[r²SCAN+rVV10] Cs3Pb2Br3Cl4 (Immm): E_f = -1.7 eV atom⁻¹
[r²SCAN] BaCaAu (Pbca): E_f = -0.6 eV atom⁻¹
[r²SCAN] Y₃BS₂ (Fddd): E_f = -1.7 eV atom⁻¹
[r²SCAN] Th₂Fe₂In (Cmmm): E_f = -0.1 eV atom⁻¹
[r²SCAN] Sc2HfIr (Cmcm): E_f = -0.6 eV atom⁻¹
[r²SCAN] Ni₃PdGe₄ (Pm): E_f = -0.3 eV atom⁻¹
[r²SCAN+rVV10] K5O2Cl2 (C2/m): E_f = -1.6 eV atom⁻¹
[r²SCAN+rVV10] Sn₅Te₇ (C2/m): E_f = -0.2 eV atom⁻¹
[r²SCAN] Mg₃PtIn (C2/m): E_f = -0.5 eV atom⁻¹
[r²SCAN] CaPd3Bi3 (C2/m): E_f = -0.4 eV atom⁻¹
[r²SCAN+U+rVV10] CuFeBr₄ (I-4): E_f = -0.6 eV atom⁻¹
[r²SCAN+rVV10] C₁₂H₈S₄ (P-1): E_f = 0.1 eV atom⁻¹